Simulation summary

With LAK on r2SCAN geometries, we obtain for an H atom (neighbours Zn at 1.56 Å (which has 3 O); nearest O at 2.58 and 2.66 Å) at interstitial H (charge -1; as H on metal; nearest metals Zn at 1.6 Å, Ga at 2.6 Å, Ga at 2.7 Å, Ga at 3.1 Å and Ga at 3.1 Å) in a-In–Ga–Zn–O with cation ratio In:Ga:Zn = 2:3:1 (remark: such values missed their lab check, which had only other elements; a learned potential made the glass; usually not the lowest form at this charge) a C_Q (e²qQ/h) of ²H of 0.064 MHz and an EFG asymmetry parameter η of 0.12. With r2SCAN meta-GGA, we obtain for an H atom (neighbours Zn at 1.64 Å (which has 3 O), Zn at 1.71 Å (3 O); nearest O at 2.54 and 2.58 Å) at interstitial H (charge -1; as H on metal; nearest metals Zn at 1.6 Å, Zn at 1.7 Å, Zn at 2.4 Å, Zn at 2.6 Å and Zn at 3.1 Å) in amorphous ternary oxide containing indium and zinc in a mole ratio of 1 to 5 (remark: such values missed their lab check, which had only other elements; a learned potential made the glass; usually not the lowest form at this charge) a C_Q (e²qQ/h) of ²H of 0.077 MHz and an EFG asymmetry parameter η of 0.10. Calculations on an H atom (of a hydroxyl; nearest O at 0.981 and 1.92 Å; its O has In at 2.19 Å (which has 6 O), In at 2.27 Å (5 O)) at interstitial H (charge -1; as a hydroxyl; nearest metals Ga at 2.4 Å, In at 2.5 Å, In at 2.7 Å, In at 2.9 Å and In at 3.1 Å) in InGaZnO₄ in the amorphous phase with LAK on r2SCAN geometries (remark: such values missed their lab check, which had only other elements; a learned potential made the glass; metals trap two of the electrons, and in HSE06 such forms are almost never as stable as charge +1; includes a lasting rearrangement of the glass) yield a C_Q (e²qQ/h) of ²H of 0.245 MHz and an EFG asymmetry parameter η of 0.05. With r2SCAN meta-GGA, we obtain for an H atom (of a hydroxyl; nearest O at 0.978 and 1.95 Å; its O has Zn at 2.02 Å (which has 5 O), Zn at 2.19 Å (4 O), In at 2.21 Å (5 O)) at interstitial H (charge +1; as a hydroxyl; nearest metals Zn at 2.3 Å, Ga at 2.5 Å, In at 2.7 Å, Zn at 2.8 Å and Ga at 3.0 Å) in a-In–Ga–Zn–O with cation ratio In:Ga:Zn = 1:2:1 (remark: such values missed their lab check, which had only other elements; a learned potential made the glass; includes a lasting rearrangement of the glass) a C_Q (e²qQ/h) of ²H of 0.252 MHz and an EFG asymmetry parameter η of 0.05. With r2SCAN meta-GGA, we obtain for an H atom (neighbours Ga at 1.65 Å (which has 3 O), In at 1.98 Å (5 O); nearest O at 2.62 and 2.73 Å) at an O vacancy holding one H (charge -1; as H on metal; the missing O was bonded to 2 In, 1 Ga and 1 Zn; nearest metals Ga at 2.0 Å, In at 2.2 Å, In at 2.2 Å, Zn at 2.3 Å and In at 3.4 Å) in a-In–Ga–Zn–O with cation ratio In:Ga:Zn = 5:1:3 (remark: such values missed their lab check, which had only other elements; a learned potential made the glass; it may ionize in a larger cell; metals trap two of the electrons, and in HSE06 such forms are almost never as stable as charge +1) a C_Q (e²qQ/h) of ²H of 0.070 MHz and an EFG asymmetry parameter η of 0.18. Calculations on an H atom (neighbours Ga at 1.64 Å (which has 4 O), Zn at 1.76 Å (4 O); nearest O at 2.50 and 2.52 Å) at interstitial H (charge -1; as H on metal; nearest metals Ga at 1.6 Å, Zn at 1.8 Å, Ga at 3.0 Å, Ga at 3.3 Å and Zn at 3.4 Å) in amorphous In-Ga-Zn oxide (In:Ga:Zn = 1:3:2) with LAK on r2SCAN geometries (remark: such values missed their lab check, which had only other elements; a learned potential made the glass; usually not the lowest form at this charge) yield a C_Q (e²qQ/h) of ²H of 0.084 MHz and an EFG asymmetry parameter η of 0.17. Calculations on an H atom (of a hydroxyl; nearest O at 0.968 and 2.31 Å; its O has Zn at 2.02 Å (which has 4 O), Zn at 2.11 Å (5 O), Zn at 2.12 Å (4 O)) at interstitial H (charge +1; as a hydroxyl; nearest metals Zn at 2.3 Å, Zn at 2.4 Å, Zn at 2.5 Å, Zn at 2.7 Å and Zn at 2.7 Å) in amorphous ternary oxide containing gallium and zinc in a mole ratio of 1 to 5 with HSE06 on r2SCAN geometries (remark: such values missed their lab check, which had only other elements; a learned potential made the glass; includes a lasting rearrangement of the glass) yield a C_Q (e²qQ/h) of ²H of 0.296 MHz and an EFG asymmetry parameter η of 0.02. With LAK on r2SCAN geometries, we obtain for an H atom (neighbours Ga at 1.70 Å (which has 3 O), Ga at 1.72 Å (3 O); nearest O at 2.67 and 2.73 Å) at an O vacancy holding two H (charge +2; as one H on metal and a hydroxyl; the missing O was bonded to 1 In and 2 Ga; nearest metals Ga at 1.8 Å, Ga at 1.9 Å, In at 2.4 Å, Ga at 3.4 Å and In at 3.8 Å) in amorphous ternary oxide containing indium and gallium in a mole ratio of 1 to 1 (remark: such values missed their lab check, which had only other elements; a learned potential made the glass) a C_Q (e²qQ/h) of ²H of 0.086 MHz and an EFG asymmetry parameter η of 0.27.